DFT results

- near-interface Si_C in SiO₂/4H-SiC (polar faces), site bound to 4 Si in 4H-SiC, 3.8 Å from interface 1, where its (0001) silicon face meets SiO₂: HISS (remark: one site in one model; shallow levels aren't counted) lowest-formation-energy charge state with the Fermi level at the valence band edge of 4H-SiC 1 e, most stable charge state when EF lies at the CBM of 4H-SiC 0.00 e